Computed values

orthorhombic Na2HgBr2Cl2 in #65 was studied in Hartree-Fock (remark: doubtful: it includes the strain energy of another functional's geometry), where its energy of mixing from Na2HgBr4 and Na2HgCl4 in the Cmmm structure equals -4.545 meV/atom.